First-principles data

Crystal	Space group	Theory	Formation energy from the elements [eV atom⁻¹]
HfZr$_2$VO$_8$	P$\bar{4}$m2	PBEsol	-3.19
ScY$_2$AlO$_6$	R3	PBE	-3.34